Formula	Space group	Case	Theory	Softest optical mode frequency at q = 0 (negative if unstable) [cm-1]
NaAsTe2	R3m, No. 160	-	PET-MAD-S 1.6+D3(BJ) (machine-learned potential)	74.10
B2AsN	P-4m2	+1.5% biaxial strain in the (001) plane	SG4	296.4